Calculated properties

Y₃AlO₆ [R3̄], neutral Y interstitial, 40-site supercell by r2SCAN+D3(BJ)-ATM -> total spin moment per cell 1 μB, maximum atom-resolved spin moment 0.079 μB
IrRhZnSi [F4̄3m], neutral Si antisite on the Ir site, 64-atom supercell, elemental reference states by AM05 (remark: doubtful: it includes the strain energy of another functional's geometry) -> formation energy 2.23 eV
Zr₂SeTe₃ [Pm], isolated sheet, 2-layer-thick film by LDA (remark: doubtful) -> work function φ 5.17 eV
RuAl₂ [I4/mmm], Bi atom occupying an Al lattice site, 1 of 18 replaced by PBEsol (remark: doubtful: the moment doesn't fit the electron count, so bands are partly filled on this k-mesh) -> total spin moment per cell 1.105 μB, maximum atom-resolved spin moment 0.145 μB
Rh₃Cu [I4/mmm], (100) surface, d_slab = 7.5 Å by optB88-vdW (remark: doubtful: it includes the strain energy of another functional's geometry) -> E_surf 2.30 J m-2
Ta₂Se [P4/nmm], Lu atom occupying a Ta lattice site (14-fold site), 1 of 16 replaced by rVV10 -> density of electronic states g(E) within roughly 0.4 eV on either side of the Fermi level 0.581 states/eV per atom
NiCo₂Ge₂ [P6̄m2], (112̄0) surface, d_slab = 3.9 Å by PBEsol (remark: not the ground state) -> density of electronic states g(E) within roughly 0.2 eV on either side of the Fermi level 1.016 states/eV per atom, maximum atom-resolved spin moment 0.969 μB
Ca₂Pd₆Si [R3̄m], Ge atom occupying a Si lattice site, 1 of 4 replaced by r2SCAN -> substitution energy E_sub 0.69 eV